amorphous indium gallium zinc oxide with an atomic ratio of In:Ga:Zn = 2:3:1, O atom (of a hydroxyl; neighbours In at 2.20 Å (which has 6 O), In at 2.22 Å (6 O); H at 0.974 Å; 0.97 Å from the defect) at interstitial H (charge +1; as a hydroxyl; nearest metals Ga at 2.6 Å, In at 2.7 Å, In at 2.7 Å, Zn at 3.2 Å and Ga at 3.2 Å)
functional: r2SCAN ΔSCF
remark: a learned potential made the glass; includes a lasting rearrangement of the glass; without the cell's charged background, about 0.2 eV higher per unit of positive charge
O 1s core-level binding energy shift relative to the O average in the defect-free film: 0.94 eV

H interstitial in amorphous In-Ge-O (In:Ge = 5:1)
functional: HSE06
remark: a learned potential made the glass; probably too shallow; leaves out levels buried in the valence band
SD over sites of the filled KS level of H, q = -1: 0.17 eV

bilayer of GaSe-type GaInTe2 (Te-Ga-In-Te from the bottom) on GaSe-type GaInTe2 (Te-In-Ga-Te from the bottom) sliding from AbbA BccB to AbbA CaaC stacking, stacking sequence read from the bottom up, capital letters denote anions
functional: optB86b-vdW
remark: not checked against measurements; sensitive to the choice of valence shells
Eb: 18.27 meV Å⁻²
sliding activation barrier Ea: 24.20 meV per unit cell
lateral sliding barrier divided by the in-plane cell area: 1.590 meV Å⁻²
maximum shear stress along the interlayer sliding path: 330 MPa

AlN(0001), with three F for every four top Al atoms, intact adsorbed MoO2Cl2, coverage 1.00 per nm²
functional: r2SCAN on r2SCAN+rVV10 geometries
remark: the slab has an unscreened polarization field; a bond of the surface opens
vacuum level (VL) shift due to the adsorbate, referenced to the adsorbate-free surface: -0.01 eV

Si2N2O [Cmc21], O on N's site, net spin 0 μB at charge +1 and 1 μB at charge 0
functional: HISS
remark: one charge is never the lowest (negative U); one vibration describes it poorly; such values missed their lab check
Huang–Rhys factor in charge state +1, starting from the geometry of charge state 0: 50
effective harmonic phonon energy of the q = +1 potential energy curve in the +1/0 configuration coordinate diagram: 60 meV
effective harmonic phonon energy of the q = 0 potential energy curve in the +1/0 configuration coordinate diagram: 46 meV
luminescence band width at 0 K for capture of a hole by the defect with charge 0: 0.65 eV

gas-phase protolysis Cu(P(CH3)3)Cp + HCl → Cu(P(CH3)3)Cl + CpH
functional: ωB97X-D3(BJ)
entropy change from separated reactants to the transition state on the singlet potential energy surface at 298 K and 1 bar: -151.1 J/(mol K)
change in zero-point energy on going from the free reactants to the singlet transition state: 1.0 kJ/mol

indium gallium oxide (amorphous, 3 In per 1 Ga), O atom (bonded to 4 In; 2.90 Å from the defect) at an O vacancy holding two H (charge +2; as one H on metal and a hydroxyl; the missing O was bonded to 4 In; nearest metals In at 2.2 Å, In at 2.2 Å, In at 2.2 Å, In at 2.7 Å and In at 3.8 Å)
functional: HSE06 on r2SCAN geometries
remark: such values missed their lab check; a learned potential made the glass
oxygen-17 quadrupolar coupling C_Q: -2.02 MHz

cubic yttrium sesquioxide, Si–F defect pair (Si_Y–F_O), 0 charge state, on the yttrium site with 6 oxygen neighbors between 2.25 and 2.33 Å
functional: r²SCAN
Bader charge on a single Y atom at 4.3 Å from the defect centre: 2.15 e
Bader charge on a single Y atom at 4.4 Å from the defect centre: 2.16 e

O-doped SiGe (F-43m, 6.25% of Si sites substituted, 1.5×10²¹ cm⁻³), ordered alloy, periodic array of neutral dopants, at the undoped r2SCAN lattice, site symmetry mm2, no spin-orbit coupling
functional: HSE06 on r2SCAN geometries
remark: not checked against measurements; the host is distorted throughout the cell; another form is close in energy, and other methods may prefer it
calculated centre of gravity of the impurity band in the band gap above the top of the valence band: 0.94 eV
calculated lower edge of the in-gap impurity band relative to the VBM: 0.76 eV
calculated upper edge of the in-gap impurity band relative to the VBM: 1.20 eV
fractional occupancy f of the in-gap impurity band: 0.0 %
projection of the in-gap impurity band onto the O atom: 5 %
contribution of the atoms neighboring O to the in-gap impurity band: 49 %

the aqueous cleavage of the Si-N bond of Si(OSiH3)2(NH2)-NHSiH3 (a cluster model of silicon oxynitride) by HF2⁻ with NH4⁺, 3 further explicit waters, etchant at 1 mol/L, its parts already together, associative path
functional: PBE0-D3(BJ)/SMD//B3LYP-D4
remark: this method missed its lab check; probably overstates the barrier, as another protonated group would leave first; ωB97M-V's Si-N barriers are far below those from measured etch rates
effective activation Gibbs energy at 25 °C (maximum rise above the lowest preceding minimum, reactants included): 40.3 kJ/mol
log10 of the pseudo-first-order Eyring rate constant per bond in s⁻¹ at 25 °C and 1 mol/L preassociated etchant: 5.7

bixbyite In2O3 [Ia-3], Mo on In's site next to Si on In's site, charge +2, C1 symmetry, local vibrational mode: the 3rd highest of 4 found about its light atoms
functional: r²SCAN
remark: its lab check passed, but had no case like this
²⁸Si→³⁰Si isotope shift of the harmonic frequency for the defect's Si atom: -8.2 cm⁻¹

clean Co(0001) surface, surface Co atom (bonded to 9 Co, and to N and 2 Si of the adsorbate; level with the adsorbate-free surface's top heavy atom) beside intact adsorbed trisilylamine, coverage = 1.19/nm2
functional: r2SCAN ΔSCF on r2SCAN+rVV10 geometries
remark: its lab check passed, but had no case like this; its calibration, in a metal, may not carry over; at best metastable, as a reacted form is lower; about the mean of a spin-split line
Co 2p3/2 binding energy (referenced to the Fermi level, calibrated to one measured line): 778.46 eV

zirconium disilicide [#63], Bi solute, element-rich limits at μi = μi(pure element) or where a vacancy formation energy reaches zero, other compounds neglected
functional: PBEsol on r2SCAN geometries
remark: the same calculation in r2SCAN missed its lab check
equilibrium Ea for Si-vacancy-assisted diffusion from the ground-state site, Zr-rich: 0.60 eV
Q (V_Si mechanism, equilibrium, Si-rich, from the most stable site): 1.74 eV

bare Cu(110), Mo atom (in Cl4Mo; bonded to 4 Cl, and to 5 Cu of the surface) of the adsorbed product of the step MoCl5 → MoCl4* + Cl*, coverage 0.93 per nm²
functional: r2SCAN ΔSCF on r2SCAN+rVV10 geometries
remark: not checked against measurements; the product may have lower forms; about the mean of a spin-split line; less sure for a transition metal in a compound
vacuum-referenced Mo 3d5/2 binding-energy shift from Mo bonded to 6 C in gas-phase molybdenum hexacarbonyl (using the adsorbate-free surface's work function): -2.24 eV
initial-state part of the Mo 3d5/2 shift (relative to Mo bonded to 6 C in gaseous hexacarbonylmolybdenum, after adding the adsorbate-free surface's work function): 0.59 eV
final-state (screening) part of the Mo 3d5/2 shift (relative to Mo bonded to 6 C in gaseous hexacarbonylmolybdenum, after adding the adsorbate-free surface's work function): -2.83 eV

elemental silicon [#227], substitutional Mn on the Si site at a perfect 60° dislocation, Burgers vector 1/2⟨110⟩, line along ⟨110⟩, glide plane (111), core structure: glide set, with a 5/7 ring and its core atoms paired along the line, one defect per 15.4 Å of line
functional: r²SCAN
remark: not checked against measurements
+1/0 charge-state transition energy in the bulk crystal, away from the dislocation, referenced to the bulk valence band edge: 0.17 eV
0/-1 charge-state transition energy in the bulk crystal, away from the dislocation, referenced to the bulk valence band edge: 0.51 eV

anatase TiO₂(001) hydroxylated to 4.7 terminal OH groups/nm², C atom (bonded to H, C and N; 2.3 Å above the adsorbate-free surface's top heavy atom) of intact adsorbed imidazole, coverage = 0.78/nm2
functional: HSE06 ΔSCF on r2SCAN+rVV10 geometries
remark: not checked against measurements; the real surface's full reconstruction is left out
core-level C 1s binding-energy shift (relative to C bonded to H, C and N in gaseous imidazole, 1.37 and 1.37 Å from its heavy neighbours): 0.31 eV

wurtzite gallium mononitride [#186], F–Li defect pair (Fᵢ–Li_Ga), total magnetic moment 1 μB for q = 0 and 0 μB for q = -1
functional: DD-r2SCAN
remark: the same atoms are lower as another defect
trap level Et − Ev (1-/0): 1.32 eV
trap depth Ec − Et (1-/0): 2.37 eV

amorphous In-Ga-Zn oxide (In:Ga:Zn = 1:3:2), O atom (bonded to 1 In, 1 Ga and 1 Zn; 3.75 Å from the defect) at interstitial H (charge +1; as a hydroxyl; nearest metals Zn at 2.4 Å, In at 2.5 Å, Zn at 2.6 Å, Ga at 2.8 Å and Zn at 3.5 Å)
functional: HSE06 on r2SCAN geometries
remark: such values missed their lab check; a learned potential made the glass
oxygen-17 quadrupolar coupling C_Q: 5.56 MHz

bare monoclinic HfO2(001), surface Hf atom (bonded to 4 O, and to 2 F of the adsorbate; 0.8 Å below the adsorbate-free surface's top heavy atom) beside reacted BF3 (split into BF2 (on Hf and O) and F (on Hf)), coverage 0.95 per nm²
functional: r2SCAN ΔSCF on r2SCAN+rVV10 geometries
remark: its lab check passed, but had no case like this; the surface is metastable, as it has a lower form; its calibration, in a metal, may not carry over; other products may be lower; less sure for a transition metal in a compound
Hf 4f7/2 core ionization energy (relative to the vacuum level of the surface with no adsorbate, calibrated using one experimental peak): 22.39 eV

iridium [#225], step edge parallel to [001] between (110) terraces, no reconstruction, monolayer-high, from the (650) vicinal surface with 14.9 Å wide terraces
functional: LDA on rescaled PBEsol geometries
remark: the same calculation in r2SCAN+rVV10 missed its lab check; not converged with the slab's thickness or the k-mesh
step formation energy E_step per unit cell along the step: 316 meV
step line energy: 82.6 meV/Å

Ru(0001), with a quarter layer of O in hcp hollows (2×2), C atom (bonded to 3 H and C) of intact adsorbed Si(nPr)(OMe)3, coverage 0.57 per nm²
functional: r2SCAN ΔSCF on r2SCAN+rVV10 geometries
remark: its lab check passed, but had no case like this
C 1s binding energy (referenced to the Fermi level, calibrated to one measured line): 284.52 eV

non-crystalline InGaZnO₄, In atom (neighbours O at 2.05, 2.08, 2.13, 2.15 and 2.20 Å; nearest metal Zn at 2.98 Å; 3.14 Å from the defect) at an O vacancy holding one H (charge 0; as H on metal; the missing O was bonded to 1 In, 1 Ga and 2 Zn; nearest metals Zn at 2.0 Å, Zn at 2.0 Å, Ga at 2.5 Å, In at 2.6 Å and Ga at 3.3 Å)
functional: LAK on r2SCAN geometries
remark: not checked against measurements; a learned potential made the glass; the isotropic part lacks core polarization; this form is never the stable one in HSE06
A_iso(¹¹⁵In): 41.7 MHz
weakest principal hyperfine coupling to the indium-115 nucleus: 37.9 MHz
principal value of A(¹¹⁵In) with the second-largest magnitude: 38.4 MHz
¹¹⁵In A-tensor principal value (largest by absolute value): 48.7 MHz

amorphous In-Ga oxide (In:Ga = 1:5), In atom (bonded to 6 O at 2.07 to 2.29 Å), defect-free, quenched sample 8
functional: LAK on r2SCAN geometries
remark: such values missed their lab check, which had only other elements; a learned potential made the glass
nuclear quadrupole interaction constant C_Q(¹¹⁵In): -256 MHz

indium gallium oxide (amorphous, 2 In per 1 Ga), O atom (bonded to 1 In and 2 Ga; 3.98 Å from the defect) at an O vacancy holding two H (charge +2; as one H on metal and a hydroxyl; the missing O was bonded to 1 In and 2 Ga; nearest metals Ga at 1.8 Å, Ga at 2.0 Å, In at 2.6 Å, In at 3.3 Å and In at 3.3 Å)
functional: r²SCAN
remark: not checked against measurements; a learned potential made the glass; includes a lasting rearrangement of the glass; without the cell's charged background, about 0.2 eV higher per unit of positive charge; with the core hole its sign may differ
initial-state O 1s core-level shift (CLS) from the mean O binding energy in the defect-free film: 0.25 eV
O 1s BE shift (initial state only, same atom, defective minus pristine): 0.24 eV